Al-doped tetragonal (P42/nmc) HfO$_{2}$ with Al on 6.25% of cation sites and compensating vacancies on 1.56% of O sites, σ = 0, single SQS configuration, Hf$_{30}$Al$_{2}$O$_{63}$ / r2SCAN+rVV10 (remark: the tetragonal cell is distorted, and is tetragonal only on average) / Bader charge of Al (average): 2.58 e / Bader charge of Hf (average): 2.73 e / Bader charge of O (average): -1.38 e
O adatom on Si-terminated NbSi$_{2}$(10$\bar{1}$2) / r2SCAN+rVV10//rev-vdW-DF2 (remark: the same calculation in rev-vdW-DF2 missed its lab check; the surface itself rearranges) / formation energy relative to H$_{2}$O(g) and H$_{2}$(g): -1.47 eV
a-Al$_{2}$O$_{3}$ with a surface OH coverage of 7.2 per nm², reaction O-H* + WF6 → O-WF5* + HF at a full inhibitor layer of aniline (bound by aniline + OH* → C6H6N* + H2O; 4.5 per nm²), 1.11 nm² supercell / r2SCAN+rVV10 (remark: an unconfirmed saddle; one patch of a glass that a learned potential made; the slab has a lower form) / net Bader charge of the reacting O atom at the TS: -1.53 e / net Bader charge of the reacting H atom at the TS: 0.68 e / net Bader charge of the reacting W atom at the TS: 3.04 e / net Bader charge of the reacting F atom at the TS: -0.76 e
α-cristobalite SiO2(101) with 4.9 single silanols per nm², adsorbed product of the step O-H* + Si2Cl6 → O-Si(SiCl3)Cl2* + HCl (SiCl3 = trichlorosilyl), coverage 0.61 per nm² / r2SCAN on r2SCAN+rVV10 geometries (remark: the product may have lower forms) / ΔE$_{vac}$ (adsorbate-covered minus adsorbate-free surface): -0.10 eV
reaction Co(CH3CH(CH3)NCHCNCH(CH3)CH3)(iPr-dad)* → Co(iPr-dad)* + CH3CH(CH3)NCHCNCH(CH3)CH3* on Si-terminated CoSi2(111), iPr-dad: 1,4-diisopropyl-1,4-diazabutadiene / rev-vdW-DF2 (remark: the barrier may be too low, as DFT didn't follow the whole path; the barrier may be far too high, as the path may not begin at the reactant's lowest pose; DFT didn't follow the whole path) / Co-C bond length in the transition state (breaking bond): 2.57 Å / ν$_{imag}$ of the transition state (magnitude, slab frozen): 67 cm-1 / net Bader charge of the adsorbate at the transition state: -2.66 e / E$_{ZPE}$(TS) − E$_{ZPE}$(IS): -0.04 eV
4H-silicon carbide, N dopant on a C site paired with an O dopant on a C site, 4H polytype, charge 0, spin 1/2, on the hexagonal site of C and the quasi-cubic site of C, about Cs symmetry, nucleus: Si with 2 C at 1.87 Å and 1 Si at 2.47 Å, with the most spin / PBEsol on HSE06 geometries (remark: this charge is never the stable one) / site spin magnetisation (Voronoi-cell integration): 0.395 electrons
wurtzite-structure GaN containing 16.7 at.% zinc and 16.7 at.% titanium relative to total cations, σ = 0, single SQS configuration, Ga$_{32}$Zn$_{8}$Ti$_{8}$N$_{48}$ / DFT (r2SCAN) (remark: not checked against measurements) / ε$_{11}$^S (static, ⊥ c): 11.45 / static relative permittivity ε$_{r}$ along c at constant strain: 13.27
reaction Ti(CH3NCH2)(N(CH3)2)* → Ti(N(CH3)2)* + CH3NCH2* on Si/Ti-terminated C54-TiSi2(131) (axes a < b < c) / optB88-vdW//rev-vdW-DF2 (remark: this method puts whole depositions too far uphill) / ΔE$_{rxn}$ (species adsorbed separately): 0.96 eV
neutral Ga–P bond hydrolysis in Ga(OH)$_{2}$(H$_{2}$O)–PH$_{2}$ (GaP cluster model) in water, +2 explicit H2O, pure H2O, hydrolysis / ωB97M-V/C-PCM//B3LYP-D4 (remark: this method missed its lab check; the change with temperature is unreliable; the metal has fewer neighbors than in many solids, so may react far more easily than its film; the metal may hold too few waters; ωB97M-V's barriers on metals are below measured ones) / log10(k$_{Eyring}$/s⁻¹) per bond at 80 °C in pure water: 2.0 / log10(k$_{Eyring}$/s⁻¹) per bond at 160 °C in pure water: 2.7
the reaction Mo(N(CH3)2)4(g) + 8/7 HCHO(g) → Mo(s) + 24/7 HN(CH3)2(g) + 4/7 HCN(g) + 8/7 CO(g) + 4/7 CH3(g) / RPBE//rev-vdW-DF2 (remark: this method missed its lab check, putting depositions too far uphill) / reaction energy (electronic): 0.17 eV / ΔG at 200 °C with each gas at 1 bar: -2.59 eV / ΔG at 300 °C with each gas at 1 bar: -3.14 eV / ΔG at 400 °C with each gas at 1 bar: -3.68 eV
a Si vacancy near the interface of SiO2 on the polar faces of 4H-SiC, 3.8 Å into the 4H-SiC from interface 2, the C face, (000-1), of 4H-SiC against SiO2, at a site bonded to 4 C / hybrid DFT (HSE06) (remark: one site in one model; the defect moves or rebonds away from this site; this method missed its lab check) / isotropic C$\bar{1}$3 hyperfine coupling of the atom with the most spin at charge state 0: 62.3 MHz
hexagonal lanthana, missing O atom paired with a H interstitial, ground-state structure at each charge state q / hybrid DFT (HSE06) (remark: the supercell may bias an open shell's anisotropy; not checked against measurements) / algebraically smallest eigenvalue of P$_{ij}$, the elastic dipole tensor, in the -3 charge state with E$_{F}$ at the valence-band edge (positive if the crystal expands): 6.6 eV / P$_{2}$ (principal elastic dipole components ordered P$_{1}$ ≤ P$_{2}$ ≤ P$_{3}$, positive = expansive), q = -3, E$_{F}$ = E$_{VBM}$: 13.1 eV / largest principal elastic dipole component, q = -3, Fermi level referenced to and set at the VBM (positive sign for lattice dilation): 13.1 eV
Cd adatom on free-standing graphene with a divacancy having 4 edge C atoms substituted by O, at the site where it adsorbs / r2SCAN+rVV10 (remark: this method missed its lab check) / vertical distance from the sheet midplane: 2.85 Å
InP (indium phosphide), B dopant on a P site, in the q = -2 charge state / HSE06 (partly with r2SCAN force constants) + T-matrix (remark: not checked against measurements; the defect's scattering is probably a little low; a weak resonance can come from the cell's size) / ν$_{res}$ for phonon scattering: 3.0 THz
an isolated pair of neutral Na and Ag atoms, lowest electronic state found, spin-unrestricted / scalar-relativistic r2SCAN / 2M_S at R = 2.2 Å: 0.00
monoclinic arsenic tritelluride, P dopant on a Te site, 4i Wyckoff site, 3 As neighbours, mean distance 2.80 Å, chemical potentials set to the elemental phases / rev-vdW-DF2 with HSE06 band edges (remark: not checked against measurements) / defect formation energy E^f for a mid-gap Fermi level: 0.66 eV / most stable charge state with the Fermi level at midgap: -1 e